Computed values

compound; space group; case; theory; remark; result; measured
ordered Hf0.5Zr0.5WC2; C2/m; -; r²SCAN; -; theoretical band gap 0.00 eV; -
Mn2Ge(10-10); P-62m; 16.7 Å slab; PBEsol; -; work function 4.32 eV; -
ErH3O3; P63/m; -; MACE-MPA-0 (machine-learned potential); not the ground state; energy of formation -2.13 eV/atom; formation enthalpy -326.8 kcal/mol, or -2.024 eV/atom (298 K)
Ti2SnN(11-20); P63/mmc; 4.7 Å slab; HSE03; -; work function 3.43 eV; -
Pt2Au; -; slab cut parallel to the (0001) plane, t_film ≈ 14 Å, surface ∥ parent {111}_cubic, outermost Pt → Ni; PBEsol+DMFT; -; "largest lasting moment of a d shell in the paramagnet 0.878 μB; largest instantaneous moment of a d shell 1.042 μB; mass enhancement of the quasiparticles 9.514"; -
ordered ScTe0.5Se0.5(11-20); P-6m2; 3.9 Å slab; r²SCAN; -; density of states within about 0.2 eV of the Fermi level 0.808 states/eV per atom; -
Mn2FeSn(110); F-43m; 6.3 Å slab; PBEsol; -; surface energy 2.10 J/m2; -
CuAlGe(110); F-43m; 6.1 Å slab; HSE06; doubtful: it includes the strain energy of another functional's geometry; surface energy 1.05 J/m2; -
CrGa4; Im-3m; neutral V_Ga, supercell of 25 atoms; HSE06; -; density of states within about 0.4 eV of the Fermi level 0.206 states/eV per atom; -
TaW3S6Se2; Pmm2; Br_Se, 1 in every 4 substituted; LDA; doubtful: it includes the strain energy of another functional's geometry; substitution energy -0.63 eV; -
layered LiMoO2; R-3m; -; PBEsol; -; energy of formation -1.94 eV/atom; -
Cu2CdGeSe4; Pmn21; (010) surface, 13.7 Å film; LDA; doubtful: it includes the strain energy of another functional's geometry; surface energy 0.64 J/m2; -